DFT results

| Crystal | Symmetry | System | Theory | Remark | Result |
|---|---|---|---|---|---|
| monoclinic Ag2 C1 O3 | P2_1/m, monoclinic | under 4 GPa pressure | PET-OMAD-S (machine-learned potential) | without LO-TO splitting | highest optical phonon frequency at Γ 1499 1/cm |
| trigonal Cd1 Mg2 O3 | P-3m1, trigonal | - | rSCAN | - | ΔE_f -2.35 eV atom⁻¹ |
| hexagonal As2 Ga1 Ti6 | P-62m, hexagonal | - | r2SCAN | doubtful | e-ph resistivity at 300 K (I ∥ ab) 72.52 uOhm cm; phonon contribution to the c-axis resistivity at 300 K 19.18 uOhm cm; electron-phonon coupling parameter 0.148; electron MFP at 300 K 8.587 nm |
| Hf3Sb | Pm-3n | - | AM05 | - | ΔE_f -0.32 eV atom⁻¹ |
| rhombohedral Cd1 S6 Zn5 | R3m, rhombohedral | - | r2SCAN | - | ΔE_f -0.95 eV atom⁻¹ |
| WRu2Cu | Fm-3m | - | HSEsol | - | density of states N(E) averaged over approximately E_F ± 0.2 eV 0.763 states/eV per atom; mean carrier speed at the Fermi energy 3.922 10⁵ m/s |
| cubic Mo1 V2 W1 | Fm-3m, cubic | under 6 GPa pressure | LAK | - | theoretical band gap 0.00 eV |
| In2AlAs2Sb | P3m1 | - | SCAN+rVV10 | - | ΔE_f -0.25 eV atom⁻¹ |
| KHg2AlS4 | I222 | at 1.5 GPa | r2SCAN | - | low-frequency dielectric constant 9.6 |
| monoclinic Al1 As2 Ga1 In2 Sb2 | Pm, monoclinic | lattice parameters set to In2AlGaP2Sb2 values | PET-OMat-S (machine-learned potential) | - | wavenumber of the lowest-lying optical phonon at the Brillouin zone centre (negative if imaginary) 37.64 1/cm |
| tetragonal Al2 Au2 Y1 | I4/mmm, tetragonal | - | optB88-vdW | - | theoretical band gap 0.00 eV |
| orthorhombic O1 P1 Sc1 Sr1 | Pmc2_1, orthorhombic | - | LAK | - | volume per atom 24.3 A^3/atom |
| orthorhombic Au1 In1 Sn1 Zr1 | Pmmm, orthorhombic | - | r2SCAN | - | theoretical density 10.38 g/cm3; mean nearest-neighbour distance 3.010 Å; unit-cell parameter a 4.165 Å; cell length b 4.347 Å; c 4.608 Å; average distance from the In site to its 12 nearest neighbors 3.094 Å |
| trigonal Mo1 S3 Sn1 Te1 | P3m1, trigonal | under 4 GPa pressure | rVV10 | - | wavenumber of the lowest-lying optical phonon at the Brillouin zone centre (negative if imaginary) 20.98 1/cm |
| tetragonal Ag1 Ba2 N1 Pt1 | P4/mmm, tetragonal | - | SOGGA | - | ΔE_f -0.49 eV atom⁻¹ |
| tetragonal Mo7 Ti1 | P4/mmm, tetragonal | - | PBEsol | - | wavenumber of the lowest-lying optical phonon at the Brillouin zone centre (negative if imaginary) 155.9 1/cm |